Computed values

Ba3NiTa2O9 (barium nickel tantalate) (P-3m1, trigonal) by r²SCAN+U -> hole effective mass in the ab plane 1.3 m_e, hole eff. mass (c direction) 1.4 m_e
TaCrAlO6 (P42nm, tetragonal) by r²SCAN+U -> hole effective mass in the ab plane 1.9 m_e, hole eff. mass (c direction) 2.7 m_e
ErHoCF2 (P3m1, trigonal) by DFT (r2SCAN) -> hole effective mass in the ab plane 1.6 m_e, hole eff. mass (c direction) 16 m_e
YAgNa2Cl6 (R3, rhombohedral) by r²SCAN+rVV10 -> hole effective mass in the ab plane 7.9 m_e, hole eff. mass (c direction) 4.8 m_e
VCr2S4 (Cm, monoclinic) by DFT (r2SCAN) -> m*_h,b 1.9 m_e, hole effective mass at 3° from the a* axis 2.9 m_e, hole effective mass m_h* at 3° from [001] 3.2 m_e
BaAgScTe2Se (Cmcm) by r²SCAN+rVV10 -> hole effective mass along a 0.23 m_e, m*_h,b 0.68 m_e, hole eff. mass (c direction) 0.93 m_e
AgPt2S4 (P2/m) by DFT (r2SCAN) -> hole effective mass m_h* at 18° from [001] 0.40 m_e, hole effective mass at 18° from the a* axis 1.4 m_e, m*_h,b 1.6 m_e
SrVSi2O6 (C2/c) by r²SCAN+U -> effective mass of holes at 4° to the a-axis 29 m_e, m*_h,b 34 m_e
ULMOF-2 (dilithium biphenyldicarboxylate) by r²SCAN+rVV10 -> hole effective mass along a 6.7 m_e, m*_h,b 7.3 m_e, hole effective mass m_h* normal to the (001) plane 35 m_e
HfAgRbSeS2 (P21/m, monoclinic) by r²SCAN+rVV10 -> m*_h,b 0.44 m_e, effective mass of holes in the [101] direction 1.3 m_e, hole effective mass at 9° from [10−1] 21 m_e
V2O3 (vanadium sesquioxide) (P1, triclinic) by r²SCAN+U -> hole effective mass m_h* at 7° from [001] 8.7 m_e, hole effective mass at 13° from the a* axis 31 m_e, m_h* (14° from b) 34 m_e
wurtzite-derived Zn2PN3 by DFT (r2SCAN) -> hole effective mass along a 0.65 m_e, m*_h,b 0.78 m_e, hole eff. mass (c direction) 2.0 m_e